Calculated properties

1. SiO$_2$ (amorphous, dried, strained and exposed Si, free OH: 1.4/nm²), surface Si atom (bonded to 4 O, and to C of the adsorbate; 1.4 Å below the adsorbate-free surface's top heavy atom) beside intact adsorbed (benzene)(1,3-cyclohexadiene)ruthenium, at a coverage of 0.69/nm²: r2SCAN+rVV10 (remark: one small patch, and a learned potential made the glass; the surface is metastable, as it has a lower form) shortest Si–O bond 1.72 Å, length of the longest silicon–oxygen bond 1.76 Å, surface–adsorbate Si–C bond length 1.93 Å